First-principles data

compound & symmetry & case & method & result \\
\hline
RbCdGeAs$_{2}$ & P$\bar{1}$ & - & HSE06@PBE & theoretical minimum direct energy gap 1.304 eV \\
GeTe & - & sheet & WC & hole effective mass m$_{h}$* harmonically averaged over directions 0.071 m_e \\
RbLuSe$_{2}$ & R$\bar{3}$m & ε_[0001] = +3%, uniaxial & PBEsol & theoretical minimum direct energy gap 2.060 eV \\
Ag$_{2}$BiS$_{3}$ & P2$_{1}$/c & - & PET-OMat-S (machine-learned potential) & shear modulus (VRH average) 10.05 GPa; Hill Young's modulus E$_{H}$ 27.57 GPa; Voigt-Reuss-Hill Poisson ratio ν$_{VRH}$ 0.371; v$_{L}$ (polycrystal) 2.918 km s⁻¹; aggregate shear-wave velocity V$_{S}$ 1.320 km s⁻¹; Debye temperature Θ$_{D}$ from the average sound velocity 151.6 K \\
ordered Sn$_{0.5}$Ge$_{0.5}$O$_{2}$ & Cmmm & - & mBJ & theoretical bandgap 2.9 eV \\
Ba$_{2}$Ag$_{2}$PBi & P$\bar{6}$m2 & (11$\bar{2}$0) biaxial strain, ε = +1.5% & PBEsol & energy difference ΔE with respect to the unstrained lattice 2.931 meV/atom; average in-plane stress (tensile positive) 1.050 GPa \\
CdI2-type MgI2 & P-3m1 & -1.2% biaxial strain in the (0001) plane & vdW-DF2 & hole effective mass m$_{h}$* harmonically averaged over directions 0.619 m_e; energy difference ΔE with respect to the unstrained lattice 1.779 meV/atom; average in-plane stress (tensile positive) -0.699 GPa \\
ordered GaP$_{0.6}$As$_{0.4}$ & R3m & ε_[1$\bar{1}$00] = -1.5%, uniaxial & PET-OMat-S (machine-learned potential) & average volume per atom 22 Å3/atom \\